Relaxed structures from a DFT study of these cases:
- an O vacancy with added S near the interface of amorphous HfO2 on amorphous In3GaZn2O8
- an O vacancy near the interface of amorphous HfO2 on amorphous In3GaZn2O8

They can include metastable forms and reference structures, such as a clean host or a free molecule. Learned potentials proposed many of the starting structures, and made any amorphous part.

A periodic cell (Ga10Hf40In30O159SZn20, charge +5, net moment 1 μB), relaxed in r2SCAN:
260
Lattice="11 0 0 0 11 0 0 0 26.6804" pbc="T T T"
O 4.392 5.725 0.347
In 1.754 9.246 0.302
O 5.122 10.977 0.512
O 3.502 8.243 0.745
Ga 0.842 4.076 0.753
In 9.636 1.82 0.946
O 10.52 5.38 0.899
Zn 5.08 1.851 1.074
O 0.439 7.759 1.139
O 7.016 5.278 1.419
Zn 6.927 7.369 1.437
O 7.457 9.646 1.492
O 8.878 7.328 1.581
In 9.648 9.377 1.803
O 0.59 2.601 1.907
O 0.732 10.18 1.945
In 1.881 0.938 2.025
O 1.956 5.029 2.005
In 4.878 9.488 1.972
In 3.678 6.486 2.12
Zn 7.243 0.396 2.283
In 8.899 5.248 2.314
O 3.58 2.144 2.402
Zn 5.927 4.099 2.447
Ga 0.764 6.443 2.428
O 9.268 0.394 2.469
O 6.417 2.243 2.5
O 9.155 3.187 2.733
O 5.414 7.593 2.777
O 3.159 10.396 2.966
Zn 3.032 3.773 3.286
O 2.15 7.297 3.348
O 4.605 4.997 3.485
O 5.81 10.681 3.552
O 10.54 5.863 3.671
Zn 4.298 0.876 3.791
In 1.599 9.216 3.753
Zn 7.78 2.403 3.896
In 10.997 3.398 3.934
O 10.31 9.062 3.913
O 0.738 1.272 4.232
O 7.927 5.619 4.217
In 10.009 0.112 4.486
In 5.796 6.556 4.634
In 9.272 7.354 4.654
O 1.866 3.829 4.827
O 8.054 0.65 4.885
O 7.312 8.042 4.976
In 6.671 9.911 5.296
O 3.581 1.369 5.468
O 7.052 3.067 5.591
O 9.791 3.604 5.618
Ga 8.102 4.615 5.8
O 3.9 6.875 5.774
O 1.918 9.218 5.835
In 2.619 5.242 6.148
In 1.599 1.302 6.17
O 6.326 5.43 6.298
O 4.811 9.689 6.438
O 10.745 0.069 6.51
O 9.948 7.904 6.555
Ga 3.428 8.434 6.597
Zn 5.477 3.548 6.735
In 7.688 1.438 6.821
Ga 4.323 0.431 6.865
Zn 0.325 9.195 6.941
O 7.518 10.38 7.177
O 5.649 1.569 7.426
O 3.799 4.13 7.42
O 1.02 5.492 7.433
O 8.816 5.249 7.455
In 10.575 3.947 7.6
O 2.787 0.41 7.872
O 0.85 2.271 7.942
Ga 9.18 6.997 7.897
Zn 6.388 6.059 8.046
O 9.066 2.29 8.063
O 2.97 8.085 8.425
In 10.346 0.592 8.53
O 7.565 7.503 8.718
O 6.346 4.118 8.752
Zn 1.423 6.645 8.92
O 0.545 9.746 8.893
In 6.999 9.565 8.958
Zn 2.216 2.021 9.287
O 10.417 6.949 9.284
Zn 5.514 1.337 9.39
In 4.346 4.453 9.417
In 2.69 9.954 9.421
In 8.017 3.391 9.646
O 9.044 9.973 9.612
O 5.064 10.41 9.59
O 5.295 6.455 9.674
O 4.053 2.462 9.89
O 9.97 4.17 9.889
O 7.3 1.466 10.037
O 2.693 5.574 10.159
Ga 10.53 8.729 10.195
O 10.288 1.218 10.537
In 3.679 7.369 10.607
O 2.316 0.526 10.707
O 1.352 7.816 10.748
Ga 9.775 5.862 10.8
In 6.939 7.054 10.905
In 8.497 0.28 11.191
O 1.676 2.975 11.195
O 6.742 9.134 11.159
O 7.97 5.254 11.329
O 9.131 7.608 11.275
O 3.553 9.196 11.524
In 10.671 2.987 11.634
Ga 5.195 10.129 11.564
Zn 0.717 0.297 11.669
In 3.634 1.921 11.893
In 2.054 4.819 12.029
O 10.779 9.619 11.962
O 8.553 2.608 12.243
O 3.998 4.017 12.245
O 10.809 5.171 12.235
O 5.49 0.884 12.277
O 5.14 6.812 12.409
In 1.329 8.32 12.754
O 10.928 1.349 13.126
In 9.087 8.646 13.063
O 8.267 10.621 13.146
Ga 4.854 5.204 13.281
Zn 7.955 5.428 13.283
O 2.127 6.398 13.477
O 2.79 0.944 13.567
O 5.298 9.839 13.649
S 8.086 2.671 13.696
O 7.602 7.359 13.848
O 10.649 7.555 13.916
Zn 5.743 7.982 13.892
O 6.41 4.525 13.966
O 1.054 3.773 14.062
Hf 6.331 0.494 14.285
Hf 0.197 5.634 14.341
Zn 3.496 10.25 14.347
Zn 9.725 0.386 14.469
Hf 1.363 1.823 14.558
O 9.316 2.691 14.603
O 2.212 8.794 14.61
O 4.122 5.337 15.025
O 9.279 5.306 15.042
O 5.168 2.01 15.123
Hf 3.03 7.048 15.417
O 0.384 0.178 15.5
O 8.059 0.453 15.473
O 4.83 8.008 15.641
Zn 7.969 6.725 15.663
Hf 5.613 4.008 15.885
O 1.268 6.089 16.025
O 2.422 2.313 16.197
O 3.053 10.718 16.247
O 5.77 10.804 16.172
O 7.3 2.897 16.482
O 6.611 5.598 16.549
Hf 9.133 3.795 16.59
Hf 1.311 9.848 16.743
Hf 4.261 1.215 16.876
O 7.63 8.065 16.978
Hf 5.74 8.99 17.198
O 0.071 3.911 17.303
O 2.502 7.981 17.306
Hf 7.703 0.945 17.367
O 4.422 3.49 17.405
O 10.733 8.323 17.36
O 9.424 10.784 17.749
Hf 2.02 3.33 17.859
O 8.733 5.024 17.985
Hf 0.878 6.732 17.955
O 9.207 2.234 18.104
O 5.855 1.315 18.311
Hf 8.985 8.877 18.384
Hf 6.966 6.122 18.482
O 5.322 7.467 18.494
O 4.471 9.962 18.525
O 7.164 10.076 18.509
O 1.249 10.745 18.487
O 3.283 1.849 18.676
O 2.132 5.161 18.745
O 0.843 2.235 19.123
Hf 10.459 0.632 19.286
Hf 10.139 3.769 19.432
O 5.991 4.775 19.369
Hf 5.162 2.998 19.506
O 10.72 5.901 19.481
O 8.323 7.282 19.527
Hf 3.676 8.249 19.533
O 1.542 7.734 19.721
O 10.049 9.51 19.986
Hf 5.89 10.784 20.08
Hf 2.463 0.744 20.187
O 6.794 2.386 20.478
O 8.637 4.553 20.535
O 9.769 2.047 20.648
O 3.633 6.586 20.698
O 4.471 1.089 20.755
Hf 1.561 5.765 20.754
O 2.669 9.771 20.778
O 5.049 9.098 20.937
O 0.567 0.242 21.039
O 0.427 4.046 21.073
O 4.236 3.721 21.163
Hf 9.302 6.35 21.165
Hf 0.671 9.117 21.273
O 7.35 10.636 21.373
O 2.24 1.979 21.782
O 0.136 7 21.841
Hf 7.547 3.458 21.946
O 8.068 7.607 22.117
Hf 0.222 2.158 22.173
Hf 4.44 5.514 22.287
O 6.449 5.18 22.366
O 2.277 5.634 22.604
Hf 4.139 2.186 22.707
Hf 3.894 9.16 22.689
Hf 8.203 9.525 22.704
O 10.231 9.397 22.809
O 1.964 8.576 22.851
O 8.904 5.307 22.988
O 4.18 0.068 23.138
O 6.227 2.366 23.196
O 8.981 2.587 23.218
O 4.807 7.381 23.281
O 0.573 0.693 23.741
O 4.075 4.067 23.662
O 0.477 3.28 23.838
Hf 7.301 6.561 23.816
Hf 1.392 6.881 23.911
O 7.274 8.625 24.283
O 8.635 10.912 24.253
O 3.227 1.859 24.595
Hf 9.746 4.225 24.56
Hf 7.543 1.69 24.654
Hf 10.515 10.242 24.741
O 6.148 0.193 24.906
O 10.963 5.907 24.913
O 3.78 9.204 24.876
O 5.791 5.801 24.995
O 2.832 6.31 25.106
Hf 4.145 0.136 25.296
Hf 1.19 1.892 25.298
O 0.61 8.5 25.268
O 8.035 3.512 25.413
O 8.478 6.2 25.44
Hf 3.868 4.302 25.639
Hf 4.535 7.377 25.626
Hf 7.286 9.901 26.105
O 10.875 0.542 26.233
O 10.594 3.107 26.19
O 9.296 9.135 26.219
O 2.171 3.508 26.3
Zn 6.763 4.645 26.305
O 5.309 3.125 26.35
Hf 10.058 7.111 26.374
O 2.411 0.304 26.532
O 7.946 0.967 26.619
O 6.07 8.284 26.592

A periodic cell (Ga10Hf40In30O159SZn20, charge +6), relaxed in r2SCAN:
260
Lattice="11 0 0 0 11 0 0 0 26.6804" pbc="T T T"
In 1.744 9.242 0.309
O 4.376 5.721 0.355
O 5.107 10.979 0.519
Ga 0.831 4.076 0.761
O 3.492 8.237 0.75
O 10.507 5.377 0.905
In 9.625 1.822 0.95
Zn 5.052 1.856 1.069
O 0.433 7.752 1.144
O 6.995 5.28 1.418
Zn 6.913 7.37 1.445
O 7.447 9.64 1.49
O 8.866 7.326 1.587
In 9.629 9.381 1.807
O 0.563 2.604 1.91
O 0.709 10.182 1.942
In 1.857 0.941 2.023
O 1.937 5.02 2.03
In 4.857 9.484 1.974
In 3.661 6.48 2.132
Zn 7.221 0.404 2.246
In 8.877 5.247 2.312
O 3.548 2.156 2.387
Zn 5.901 4.103 2.443
Ga 0.746 6.44 2.438
O 9.244 0.4 2.474
O 6.379 2.242 2.507
O 9.125 3.189 2.736
O 5.399 7.589 2.786
O 3.138 10.4 2.961
Zn 3.006 3.764 3.313
O 2.131 7.298 3.357
O 4.581 4.989 3.501
O 5.796 10.684 3.536
O 10.52 5.853 3.679
In 1.574 9.222 3.743
Zn 4.294 0.89 3.758
Zn 7.75 2.39 3.892
In 10.962 3.41 3.93
O 10.286 9.066 3.917
O 0.705 1.283 4.224
O 7.9 5.62 4.219
In 9.985 0.12 4.492
In 5.782 6.545 4.641
In 9.251 7.355 4.651
O 8.028 0.646 4.893
O 1.834 3.796 4.868
O 7.29 8.032 5.009
In 6.653 9.909 5.275
O 3.555 1.425 5.418
O 7.024 3.063 5.59
O 9.759 3.599 5.624
Ga 8.073 4.612 5.796
O 3.879 6.865 5.772
O 1.888 9.223 5.825
In 1.565 1.396 6.15
In 2.603 5.237 6.159
O 6.296 5.417 6.317
O 4.775 9.712 6.401
O 10.717 0.112 6.522
Ga 3.407 8.443 6.544
O 9.93 7.923 6.55
Zn 5.438 3.543 6.703
Ga 4.284 0.46 6.788
In 7.657 1.436 6.824
Zn 0.287 9.236 6.917
O 7.475 10.379 7.173
O 5.61 1.566 7.412
O 3.785 4.132 7.439
O 8.784 5.274 7.444
O 0.992 5.478 7.431
In 10.522 3.956 7.605
O 2.76 0.48 7.819
Ga 9.146 7.023 7.882
O 0.802 2.292 7.971
O 9.034 2.29 8.071
Zn 6.414 6.026 8.074
O 2.951 8.117 8.387
In 10.316 0.609 8.561
O 7.542 7.522 8.73
O 6.357 4.11 8.811
Zn 1.344 6.587 8.933
In 6.967 9.588 8.948
O 0.527 9.773 8.882
Zn 2.168 2.062 9.297
O 10.369 6.952 9.276
In 2.647 10.022 9.32
Zn 5.426 1.272 9.355
In 4.361 4.433 9.434
O 9.052 9.969 9.61
O 4.932 10.345 9.625
In 7.997 3.301 9.68
O 5.302 6.452 9.71
O 7.237 1.342 9.945
O 4.01 2.439 9.88
O 9.926 4.167 9.915
O 2.692 5.546 10.159
Ga 10.541 8.746 10.206
In 3.622 7.425 10.385
O 10.18 1.26 10.605
O 2.27 0.499 10.706
O 1.331 7.79 10.682
Ga 9.783 5.89 10.792
In 6.973 7.107 10.911
O 6.746 9.2 11.127
In 8.401 0.218 11.188
O 1.633 2.946 11.255
O 9.194 7.676 11.318
O 8.017 5.353 11.383
Ga 5.144 10.074 11.597
Zn 0.659 0.388 11.702
In 10.586 3.041 11.697
O 3.548 9.045 11.66
In 3.606 1.862 11.869
In 2.112 4.781 12.039
O 10.892 9.644 11.992
O 8.218 2.768 12.145
O 4.105 3.966 12.193
O 5.446 0.841 12.284
O 10.804 5.182 12.263
O 5.477 6.721 12.518
In 1.495 8.325 12.689
In 9.261 8.703 13.118
O 10.844 1.482 13.197
Ga 5.008 5.122 13.191
O 8.279 10.631 13.171
Zn 8.278 5.628 13.287
O 2.762 0.886 13.546
S 7.683 2.788 13.548
O 2.252 6.363 13.464
O 5.345 9.802 13.668
O 6.833 4.135 13.764
O 7.779 7.437 13.947
O 10.819 7.562 13.9
Zn 5.887 7.971 13.964
O 1.13 3.773 14.068
Hf 6.343 0.485 14.293
Zn 3.54 10.226 14.349
O 8.899 3.019 14.391
Hf 0.322 5.646 14.365
Zn 9.701 0.49 14.465
Hf 1.397 1.81 14.579
O 2.304 8.741 14.611
O 4.38 5.282 14.916
O 9.417 5.403 15.092
O 5.174 2.012 15.154
Hf 3.13 7.042 15.398
O 0.395 0.169 15.474
O 8.077 0.584 15.463
Zn 8.124 6.762 15.739
O 4.911 7.972 15.669
Hf 5.606 3.945 15.99
O 1.42 6.037 16.041
O 2.473 2.296 16.193
O 3.071 10.693 16.232
O 5.816 10.796 16.182
Hf 9.117 3.793 16.55
O 6.718 5.548 16.461
O 7.28 2.887 16.586
Hf 1.317 9.83 16.739
Hf 4.259 1.162 16.914
O 7.641 8.05 17.026
O 0.076 3.847 17.209
Hf 5.765 8.994 17.238
O 2.539 7.989 17.286
O 10.752 8.302 17.343
Hf 7.71 0.946 17.392
O 4.418 3.513 17.443
O 9.431 10.769 17.741
Hf 1.998 3.314 17.85
O 8.776 5.005 17.968
Hf 0.929 6.731 17.955
O 9.225 2.227 18.095
O 5.854 1.299 18.335
Hf 6.998 6.115 18.44
Hf 9.011 8.87 18.405
O 5.337 7.448 18.494
O 4.479 9.97 18.524
O 7.18 10.066 18.538
O 1.256 10.741 18.467
O 3.284 1.836 18.671
O 2.13 5.128 18.745
O 0.843 2.235 19.117
Hf 10.467 0.631 19.281
O 6.022 4.754 19.3
Hf 10.127 3.763 19.421
Hf 5.174 2.994 19.536
O 10.736 5.892 19.456
O 8.331 7.257 19.523
Hf 3.694 8.24 19.549
O 1.566 7.724 19.705
O 10.063 9.503 19.992
Hf 5.902 10.789 20.107
Hf 2.471 0.742 20.201
O 6.803 2.385 20.492
O 8.634 4.543 20.522
O 9.772 2.039 20.638
O 3.641 6.574 20.697
O 4.473 1.09 20.767
Hf 1.561 5.749 20.756
O 2.674 9.767 20.779
O 5.055 9.099 20.943
O 0.574 0.239 21.032
O 0.413 4.045 21.071
O 4.248 3.729 21.17
Hf 9.306 6.336 21.166
Hf 0.679 9.113 21.286
O 7.362 10.642 21.391
O 2.239 1.985 21.783
O 0.14 7 21.823
Hf 7.555 3.463 21.966
O 8.083 7.599 22.118
Hf 0.215 2.155 22.179
Hf 4.437 5.52 22.308
O 6.446 5.182 22.364
O 2.271 5.631 22.605
Hf 4.137 2.188 22.722
Hf 3.895 9.162 22.704
Hf 8.211 9.517 22.713
O 10.24 9.396 22.812
O 1.967 8.57 22.855
O 8.898 5.287 22.978
O 4.174 0.07 23.145
O 6.227 2.368 23.2
O 8.986 2.577 23.221
O 4.808 7.384 23.284
O 0.57 0.693 23.742
O 4.069 4.066 23.669
O 0.477 3.281 23.839
Hf 7.298 6.557 23.819
Hf 1.389 6.877 23.92
O 7.275 8.616 24.283
O 8.633 10.903 24.261
O 3.225 1.862 24.606
Hf 9.744 4.222 24.568
Hf 7.538 1.681 24.66
Hf 10.516 10.241 24.75
O 6.143 0.186 24.91
O 10.958 5.905 24.915
O 3.777 9.2 24.88
O 5.784 5.8 24.998
O 2.829 6.304 25.104
Hf 4.138 0.134 25.305
Hf 1.183 1.893 25.302
O 0.608 8.497 25.271
O 8.027 3.507 25.41
O 8.477 6.189 25.436
Hf 3.857 4.297 25.647
Hf 4.528 7.372 25.637
Hf 7.282 9.891 26.103
O 10.865 0.545 26.236
O 10.586 3.107 26.189
O 9.293 9.13 26.222
O 5.305 3.124 26.348
O 2.161 3.506 26.311
Zn 6.757 4.639 26.305
Hf 10.052 7.108 26.381
O 2.398 0.298 26.531
O 7.934 0.963 26.628
O 6.064 8.281 26.592

A periodic cell (Ga10Hf40In30O159SZn20, charge +6), relaxed in r2SCAN:
260
Lattice="11 0 0 0 11 0 0 0 26.6804" pbc="T T T"
In 1.743 9.244 0.304
O 4.373 5.714 0.361
O 5.1 10.986 0.521
Ga 0.839 4.078 0.762
O 3.487 8.236 0.753
In 9.632 1.826 0.949
O 10.515 5.382 0.914
Zn 5.036 1.866 1.056
O 0.432 7.761 1.153
O 6.985 5.291 1.424
Zn 6.916 7.38 1.442
O 7.445 9.63 1.486
O 8.87 7.33 1.602
In 9.625 9.39 1.804
O 0.561 2.611 1.915
O 0.707 10.192 1.935
In 1.854 0.948 2.024
O 1.936 5.021 2.037
In 4.852 9.489 1.969
In 3.651 6.484 2.13
Zn 7.215 0.419 2.191
In 8.87 5.252 2.304
O 3.541 2.166 2.377
Zn 5.883 4.113 2.438
Ga 0.738 6.438 2.438
O 9.24 0.407 2.47
O 6.365 2.254 2.488
O 9.117 3.196 2.724
O 5.392 7.597 2.779
O 3.139 10.409 2.96
Zn 2.995 3.763 3.315
O 2.121 7.296 3.366
O 4.565 4.995 3.503
O 5.803 10.698 3.512
Zn 4.304 0.904 3.74
O 10.518 5.843 3.684
In 1.564 9.228 3.721
Zn 7.739 2.386 3.863
In 10.941 3.424 3.927
O 10.28 9.078 3.911
O 0.704 1.296 4.218
O 7.897 5.641 4.207
In 9.986 0.133 4.488
In 5.775 6.566 4.623
In 9.247 7.365 4.636
O 8.03 0.669 4.881
O 1.816 3.782 4.875
O 7.287 8.047 5.013
In 6.664 9.935 5.249
O 3.578 1.478 5.395
O 6.992 3.074 5.55
O 9.722 3.587 5.621
Ga 8.047 4.621 5.773
O 3.87 6.888 5.757
O 1.878 9.262 5.796
In 1.572 1.475 6.131
In 2.578 5.266 6.127
O 6.266 5.417 6.279
O 4.778 9.75 6.378
O 10.711 0.142 6.519
O 9.929 7.945 6.534
Ga 3.404 8.485 6.487
Zn 5.399 3.543 6.644
Ga 4.289 0.501 6.765
In 7.654 1.482 6.801
Zn 0.281 9.267 6.895
O 7.487 10.422 7.145
O 5.613 1.585 7.425
O 3.75 4.126 7.387
O 8.749 5.298 7.425
O 0.927 5.497 7.354
In 10.478 3.958 7.605
O 2.756 0.549 7.784
Ga 9.114 7.051 7.849
O 0.782 2.315 7.967
Zn 6.395 6.023 8.032
O 8.997 2.312 8.095
O 2.922 8.184 8.316
In 10.29 0.623 8.549
O 7.483 7.572 8.64
O 6.329 4.115 8.746
Zn 1.246 6.57 8.873
In 6.926 9.65 8.902
O 0.516 9.78 8.875
Zn 2.135 2.085 9.321
O 10.306 6.962 9.271
In 2.636 10.085 9.251
Zn 5.424 1.307 9.372
In 4.351 4.429 9.375
O 9.024 9.95 9.589
O 4.902 10.371 9.604
In 7.953 3.356 9.708
O 5.258 6.469 9.69
O 3.996 2.462 9.903
O 9.924 4.161 9.918
O 7.222 1.39 10.013
O 2.65 5.527 9.996
In 3.538 7.445 10.238
Ga 10.523 8.74 10.182
O 10.175 1.206 10.601
O 1.324 7.715 10.649
O 2.309 0.474 10.727
Ga 9.723 5.866 10.809
In 6.953 7.182 10.761
O 6.712 9.234 11.09
In 8.387 0.185 11.188
O 1.563 2.897 11.183
O 7.894 5.329 11.166
O 9.124 7.641 11.308
Ga 5.103 10.088 11.586
Zn 0.673 0.347 11.682
In 10.538 2.985 11.712
O 3.576 8.959 11.658
In 1.941 4.801 11.819
In 3.607 1.919 11.904
O 10.924 9.578 11.954
O 8.332 2.805 12.225
O 3.94 4.04 12.223
O 10.816 5.173 12.236
O 5.431 0.842 12.281
In 1.591 8.307 12.648
O 5.628 6.587 12.664
Zn 7.445 5.687 13.024
In 9.323 8.622 13.116
O 10.881 1.412 13.185
O 8.319 10.556 13.161
Ga 4.312 5.453 13.259
O 2.544 6.334 13.314
O 2.776 0.901 13.562
S 7.829 2.751 13.651
O 5.338 9.807 13.66
O 10.941 7.499 13.824
O 6.936 4.003 13.884
O 7.817 7.396 13.958
Zn 5.943 8.019 13.999
O 1.113 3.754 14.053
Hf 6.367 0.472 14.297
Hf 0.28 5.589 14.391
Zn 3.548 10.248 14.385
Zn 9.718 0.447 14.459
O 9.063 2.961 14.485
Hf 1.4 1.812 14.59
O 2.327 8.73 14.612
O 5.183 1.981 15.123
O 4.317 5.334 15.088
O 9.592 5.401 15.37
O 0.4 0.174 15.502
O 8.098 0.49 15.469
Hf 3.15 7.118 15.53
Zn 8.192 6.698 15.714
O 4.954 8.009 15.688
Hf 5.645 3.919 15.912
O 1.435 6.051 16.014
O 2.472 2.318 16.21
O 5.824 10.789 16.19
O 3.063 10.706 16.259
O 6.8 5.474 16.448
O 7.304 2.819 16.572
Hf 9.126 3.774 16.624
Hf 1.301 9.847 16.765
Hf 4.295 1.171 16.923
O 7.671 7.996 17.02
O 0.087 3.859 17.332
O 2.561 7.982 17.337
O 10.78 8.28 17.344
Hf 5.815 8.988 17.266
Hf 7.739 0.909 17.393
O 4.529 3.434 17.419
O 9.47 10.727 17.742
Hf 2.001 3.292 17.887
Hf 0.919 6.678 17.959
O 9.254 2.169 18.129
O 8.738 4.903 18.101
O 5.888 1.262 18.36
Hf 7.008 6.088 18.431
Hf 9.033 8.833 18.401
O 5.339 7.428 18.481
O 4.504 9.952 18.535
O 7.215 10.035 18.546
O 1.267 10.72 18.498
O 3.309 1.829 18.684
O 2.173 5.124 18.747
O 0.869 2.187 19.158
Hf 10.47 0.598 19.308
O 6.014 4.771 19.341
Hf 5.205 2.987 19.533
Hf 10.136 3.73 19.466
O 10.746 5.873 19.47
O 8.336 7.227 19.524
Hf 3.7 8.223 19.545
O 1.565 7.699 19.707
O 10.068 9.472 20.003
Hf 5.911 10.774 20.112
Hf 2.484 0.728 20.206
O 6.823 2.391 20.506
O 8.678 4.521 20.606
O 9.788 2.007 20.673
O 3.65 6.568 20.704
O 4.491 1.075 20.775
Hf 1.576 5.739 20.763
O 2.687 9.744 20.779
O 5.069 9.082 20.947
O 0.59 0.21 21.052
O 0.454 4.022 21.079
O 4.261 3.713 21.172
Hf 9.309 6.337 21.185
Hf 0.692 9.093 21.29
O 7.382 10.643 21.386
O 2.256 1.963 21.793
O 0.148 6.983 21.84
Hf 7.551 3.459 21.992
O 8.075 7.601 22.121
Hf 0.241 2.137 22.191
Hf 4.448 5.508 22.306
O 6.454 5.179 22.383
O 2.284 5.627 22.612
Hf 4.149 2.177 22.724
Hf 3.903 9.149 22.702
Hf 8.22 9.517 22.712
O 10.246 9.387 22.819
O 1.974 8.56 22.861
O 8.903 5.314 23.021
O 4.184 0.057 23.147
O 6.228 2.357 23.223
O 8.982 2.583 23.246
O 4.816 7.375 23.294
O 4.072 4.058 23.668
O 0.585 0.683 23.752
O 0.485 3.272 23.846
Hf 7.299 6.561 23.833
Hf 1.389 6.869 23.922
O 7.284 8.62 24.287
O 8.637 10.905 24.268
O 3.232 1.854 24.607
Hf 9.751 4.212 24.575
Hf 7.538 1.681 24.68
Hf 10.519 10.238 24.752
O 6.147 0.178 24.917
O 10.957 5.902 24.926
O 3.774 9.192 24.884
O 5.783 5.794 25.006
O 2.827 6.295 25.111
Hf 4.141 0.124 25.303
Hf 1.194 1.887 25.311
O 0.609 8.492 25.274
O 8.044 3.501 25.442
O 8.464 6.205 25.469
Hf 3.865 4.293 25.645
Hf 4.523 7.365 25.638
Hf 7.287 9.88 26.097
O 10.863 0.547 26.239
O 10.601 3.109 26.198
O 9.299 9.131 26.227
O 5.32 3.121 26.333
O 2.174 3.498 26.321
Zn 6.766 4.645 26.31
Hf 10.055 7.108 26.384
O 2.398 0.297 26.529
O 7.929 0.955 26.648
O 6.058 8.28 26.587
